First-principles data

| Crystal | Space group | Case | Method | Remark | Surface formation energy [J m-2] |
|---|---|---|---|---|---|
| PdCu3 | I4/mmm | (100) surface, 9.2 Å film | HISS+SOC | doubtful: it includes the strain energy of another functional's geometry | 1.42 |
| Pt₃Rh(110) surface | P4/mmm, no. 123 | 3.9 Å film | MACE-MPA-0 (machine-learned potential) | - | 2.03 |
| BaLiP(11-20) surface | P6₃/mmc, no. 194 | 6.7 Å film | WC | doubtful: it includes the strain energy of another functional's geometry | 0.89 |
| Pd₂Pt₂Sr₂P₃(100) surface | I-4m2, no. 119 | 4.2 Å film | r2SCAN | - | 1.21 |
| layered perovskite RuSr₂O₄(100) surface | I4/mmm, no. 139 | 9.6 Å film | PBEsol | - | 1.19 |
| PdCrP(10-10) surface | P-62m, no. 189 | 16.4 Å film | SevenNet-0 (machine-learned potential) | - | 0.95 |
| HgCd₃S₂Te₂(11-20) surface | P3m1, no. 156 | 8.7 Å film | BEEF-vdW | doubtful: it includes the strain energy of another functional's geometry | 0.17 |
| Ti5MnRh4 | P4/mmm | (110) surface, 4.2 Å film | PBEsol | - | 2.23 |